We ran MACE-MPA-0 (machine-learned potential) on fluorite-type silicon dioxide and found that its ΔE relative to Ima2 is 1153 meV per atom.